Computed values

1. monoclinic FKO2Se (space group P2_1/m): DFT-HSE06 calculated energy gap 5.19 eV